Within r2SCAN+rVV10, Pm-3m BaZrO<sub>3</sub>(110) grown on P6<sub>3</sub>/m Ba<sub>4</sub>Ta<sub>2</sub>O<sub>9</sub>(0001), coincidence cell 2 is found to have a work of separation of 0.659 J/m², a shortest distance across of 2.47 Å and an interface dipole of 2.08 eV. Within r2SCAN+rVV10, Aem2 Ta3S2(010) on F-43m ZnS(110) (remark: this method failed a lab check: work of separation) is found to have a work of separation of 0.234 J/m².